formula, case, theory, shortest Sb-Sb distance in the cluster [angstrom], shortest adsorbate–Te(surface) distance [angstrom], net Bader charge of the cluster [e], Σm_Hirshfeld over the cluster atoms (spin only) [μ_B], cluster/support interaction energy with the isolated cluster kept at its adsorbed geometry (positive for attraction) [eV]
Sb_3 cluster on monolayer MoTe2, most stable isomer lying flat on the surface, r2SCAN+rVV10, 2.71, 3.36, 0.03, 0.8, 0.73